DFT results

## (10-11) hexagonal TbHTe surface (No. 187)
DFT-r2SCAN results
remark: may be polar
surface formation energy: 0.79 J/m2

## (011) orthorhombic Ga<sub>3</sub>BO<sub>6</sub> surface (No. 62)
DFT-r2SCAN results
surface formation energy: 1.17 J/m2